Simulation summary

* ZrGaAlGe [I-4m2], (112) surface: r2SCAN work function 4.3 eV